- CuCrTe2 (space group R3m): HSE free path beyond which half of the heat is carried at 300 K by the Boltzmann equation in HSE06 51.1 nm, share of the heat-carrying phonons' scattering that is by four-phonon collisions at 300 K by the Boltzmann equation in HSE06 9.1 %
- Ti2ZnN (space group P63/mmc): r²SCAN shear modulus 103 GPa, Young's modulus 253 GPa
- orthorhombic TaB (space group Cmcm): r²SCAN density 14.19 g/cm³, energy above competing phases -69 meV/atom, cohesive energy 7.91 eV/atom, states at Fermi level 0.20 per eV per atom [experimental value: density = 14.29 g/cm³ (orthorhombic, theoretical density)]
- monoclinic GePN3 (space group P21): Boltzmann equation in the hybrid HSE06 share of the lattice thermal conductivity that is tunnelling between modes at 300 K by the Boltzmann equation in HSE06 0.12 %, ratio of the best direction's lattice thermal conductivity to the worst's at 300 K by the Boltzmann equation in HSE06 1.30, lattice thermal conductivity in its worst direction at 300 K by the Boltzmann equation in HSE06 50.47 W/(m K), mean width of the phonons, as a share of their frequency, at 300 K by the Boltzmann equation in HSE06 0.50 %, mean lattice thermal conductivity in HSE06 at 300 K 57.7 W/(m K)